Computed values

Sn₃HfO₈ [Cmmm], (001) in-plane biaxial strain of -1.5%
functional: DFT (PBE)
mean atomic volume: 12.4 Å^3/atom

SbAgSn₂Al₂ [P6̄m2]
functional: DFT (PBEsol)
theoretical band gap: 0.00 eV

Ru₂Mn₂O₇ [Fd3̄m]
functional: PBE+U
E_form: -1.65 eV atom⁻¹

IrCaSi₃ [I4mm]
functional: DFT (LDA)
remark: doubtful: it includes the strain energy of another functional's geometry
E_form: -0.68 eV atom⁻¹